Simulation summary

NaCuF3 [Pnma], (001) facet, 5.4 Å film / DFT-HSE06 / γ_surf: 0.27 J/m2
Zr2Ti2CrN5 [I4/mmm], (110) facet, 4.4 Å film / DFT-r2SCAN / γ_surf: 1.40 J/m2
Ca2CdSb2 [Cmc21], (010) facet, 8.6 Å film / DFT (LDA) (remark: doubtful: it includes the strain energy of another functional's geometry) / γ_surf: 0.65 J/m2
ZrTi2V2N5 [I4/mmm], (001) facet, 10.6 Å film / optB88-vdW (remark: doubtful: it includes the strain energy of another functional's geometry) / γ_surf: 1.48 J/m2
ZnInPS [R3m], (11-20) surface, 16.0 Å film / DFT (LDA) (remark: doubtful: it includes the strain energy of another functional's geometry) / γ_surf: 0.61 J/m2
CaSn2Se3 [C2/m], (010) facet, 19.0 Å film / HISS (remark: doubtful: it includes the strain energy of another functional's geometry) / γ_surf: 0.41 J/m2
FeCo7 [P-6m2], (11-20) facet, 4.9 Å film / PET-OMat-S (machine-learned potential) / γ_surf: 2.52 J/m2
MgW4Ir5 [P4/mmm], (110) facet, 7.9 Å film / vdW-DF2 (remark: doubtful: it includes the strain energy of another functional's geometry) / γ_surf: 2.66 J/m2
Au3Sb2 [Pbam], (010) facet, 12.6 Å film / HISS+SOC (remark: doubtful: it includes the strain energy of another functional's geometry) / γ_surf: 0.48 J/m2
Cs2Po5 [C2/m], (001) surface, 15.9 Å film / PET-MAD-S 1.6 (machine-learned potential) / γ_surf: 0.19 J/m2
SrPtGe3 [I4mm], (100) facet, 4.5 Å film / DFT-PBEsol / γ_surf: 0.89 J/m2
In3BiSe [P21/m], (001) facet, 9.6 Å film / DFT-PBEsol / γ_surf: 0.36 J/m2
Ga2Al3N5 [I4/mmm], (001) surface, 10.3 Å film / DFT-HSE06 / γ_surf: 1.55 J/m2
SrRuFeGe2 [I-4m2], (100) facet, 6.1 Å film / DFT-r2SCAN / γ_surf: 1.31 J/m2
Ni2AuIn [I-4m2], (100) facet, 5.7 Å film / DFT (LDA) (remark: doubtful: it includes the strain energy of another functional's geometry) / γ_surf: 2.04 J/m2
WPd3 [I4/mmm], (100) surface, 5.8 Å film / MACE-MPA-0 (machine-learned potential) / γ_surf: 2.10 J/m2
Cs2CuMnCl6 [I4/mmm], (100) facet, 3.6 Å film / SevenNet-0 (machine-learned potential) / γ_surf: 0.13 J/m2
Ta8Au [I4/mmm], (001) facet, 6.8 Å film / HISS (remark: doubtful: it includes the strain energy of another functional's geometry) / γ_surf: 3.10 J/m2
InSnSb [P63mc], (11-20) surface, 8.5 Å film / DFT-r2SCAN / γ_surf: 0.38 J/m2
CaSn2S3 [I4/mmm], (110) facet, 5.7 Å film / HSEsol (remark: doubtful: it includes the strain energy of another functional's geometry) / γ_surf: 0.16 J/m2
HfZrCN [P3m1], (11-20) surface, 8.0 Å film / r2SCAN+SOC (remark: doubtful: it includes the strain energy of another functional's geometry) / γ_surf: 2.96 J/m2
BaAlSnH [P3m1], (11-20) facet, 6.9 Å film / vdW-DF-cx (remark: doubtful: it includes the strain energy of another functional's geometry) / γ_surf: 0.91 J/m2
Pb4GeSe5 [I4], (110) facet, 13.4 Å film / SevenNet-0 (machine-learned potential) / γ_surf: 0.16 J/m2
Rh6Zn5B [Immm], (001) facet, 12.2 Å film / r2SCAN+SOC / γ_surf: 1.74 J/m2
BaZnGe [P63/mmc], (11-20) facet, 8.8 Å film / MS-B86bl (remark: doubtful: it includes the strain energy of another functional's geometry) / γ_surf: 0.65 J/m2
Zr8N2O [C2/m], (010) facet, 3.8 Å film / r2SCAN+rVV10 / γ_surf: 2.33 J/m2
AuNiBi2 [P-3m1], (10-10) facet, 7.5 Å film / DFT-r2SCAN / γ_surf: 0.51 J/m2
InAl4As4Sb [R3m], (11-20) facet, 6.2 Å film / DFT-HSE06 / γ_surf: 0.71 J/m2
ScAg4 [I4/m], (110) surface, 4.6 Å film / r2SCAN+SOC (remark: doubtful: it includes the strain energy of another functional's geometry) / γ_surf: 1.22 J/m2
FeTi2Si2 [P4/mbm], (100) surface, 9.0 Å film / r2SCAN+rVV10 (remark: doubtful) / γ_surf: 2.65 J/m2
GeO2 [Pna21], (010) facet, 14.3 Å film / HSEsol (remark: doubtful: it includes the strain energy of another functional's geometry) / γ_surf: 1.64 J/m2
Zr4Zn2S [C2/m], (010) facet, 9.4 Å film / HSEsol (remark: doubtful: it includes the strain energy of another functional's geometry) / γ_surf: 1.90 J/m2